| Formula | Space group | Case | Functional | Work function Φ [eV] |
|---|---|---|---|---|
| HfMnSb2 | No. 164 | (10-10) slab, 6.9 Å thick | PBEsol | 4.7 |
| Ti5In2Bi | I4/mmm | (100) surface, 8.4 Å film | HISS | 4.2 |
| AgCuLa2 | - | (110)-oriented slab, approx. thickness 8 Å, Au instead of the outermost Ag | BLYP | 2.7 |
| Pt2Ti | No. 71 | (010) slab, 9.4 Å thick | HSE06 | 4.5 |